Computed values

| Compound | Symmetry | Functional | E_f [eV atom⁻¹] |
|---|---|---|---|
| Y2ZrGe2 | P4/mbm | r2SCAN meta-GGA | -0.85 |